At the r2SCAN level, diffusion of the pair of substitutional Ta and a vacancy on Ni sites along the Σ3 (112)[1-10] symmetric tilt grain boundary in CsCl-type NiAl (remark: not checked against measurements; a path might leave an antisite behind; a lower path may exist) shows a migration barrier Em, [1-10] direction of 2.85 eV, a migration barrier Em, [11-1] direction of 3.07 eV, a minimum migration barrier over directions, relative to the bulk value of 0.09 eV and a migration barrier in the easiest direction minus the bulk's, plus the segregation energy of -0.88 eV.
According to ωB97M-V//ωB97X-D3(BJ), the gas-phase protolysis Ti(CH3)Cl3 + CH3OH → Ti(CH3O)Cl3 + CH4 has an Eckart tunneling correction factor for the highest transition state at 100 °C of 3.5, an Eckart tunneling correction factor for the highest transition state at 200 °C of 2.1, an Eckart tunneling correction factor for the highest transition state at 300 °C of 1.6 and an Eckart tunneling correction factor for the highest transition state at 400 °C of 1.4.